DFT results

At the r2SCAN+rVV10 level, orthorhombic KPdUSe3 (space group Cmcm, #63) shows a shortest Pd–Se distance of 2.52 angstrom, a shortest U–Se distance of 2.80 angstrom and a shortest K–Se distance of 3.28 angstrom.
At the r²SCAN level, PtZnGa2 (space group Cmcm) shows a shortest Pt–Zn distance of 2.56 angstrom and a distance between nearest gallium atoms of 2.57 angstrom.
According to r²SCAN, La3CuGe2 (space group Pnma) has a shortest Cu–Ge distance of 2.57 angstrom, a shortest La–Cu distance of 3.06 angstrom and a shortest La–Ge distance of 3.16 angstrom.
According to r²SCAN, tetragonal ScHf5Si4 (space group P4/m, #83) has a distance between nearest silicon atoms of 2.46 angstrom, a shortest Hf–Si distance of 2.74 angstrom and a shortest Sc–Si distance of 2.77 angstrom.
At the r2SCAN+rVV10 level, monoclinic C3H3N5O4 (space group P21/c, #14) shows a shortest C–H distance of 1.08 angstrom, a shortest O–N distance of 1.22 angstrom, a shortest C–N distance of 1.32 angstrom and a distance between nearest nitrogen atoms of 1.34 angstrom.
According to r2SCAN+rVV10, triclinic SiOCl2 (space group P-1, #2) has a shortest Si–O distance of 1.62 angstrom and a shortest Si–Cl distance of 2.01 angstrom.
At the r²SCAN level, monoclinic Y2Ni2Cu3 (space group C2/m, #12) shows a shortest Ni–Cu distance of 2.47 angstrom, a distance between nearest copper atoms of 2.51 angstrom and a shortest Y–Ni distance of 2.78 angstrom.
According to r2SCAN+rVV10, tetragonal Rb2PaI2Br4 (space group I4/mmm, #139) has a shortest Pa–Br distance of 2.78 angstrom, a shortest Pa–I distance of 3.04 angstrom and a shortest Rb–I distance of 3.89 angstrom.